Ga3AlO6 (Pna21) | r²SCAN | shear modulus μ: 84 GPa | Young's modulus: 222 GPa
Ni(IO3)2 (Pa-3, No. 205) | r²SCAN+U | site magnetic moment (max.): 1.71 μ_B | net magnetization: 0.00 T | energy change from FM to the most stable non-FM ordering: -1 meV per magnetic atom
CaSc8In22TcS48 (R3) | r²SCAN | ΔHf: -1.11 eV/atom
Li2PbCd21Se24 (R3) | HSE | calculated bandgap energy: 0.82 eV
ScInO2 (R-3m, No. 166) | r²SCAN | net magnetic moment μ: 0.00 μ_B/atom
Ca2ZrO4(110) surface (Pbca, No. 61) | r²SCAN | E_surf: 1.25 J/m²
Ba4Zn4Ge19(100) surface (I-43m, No. 217) | r²SCAN (remark: may be polar) | E_surf: 0.83 J/m²
Ba15PbThSn15O48 (P1, No. 1) | B3LYP | calculated bandgap energy: 1.73 eV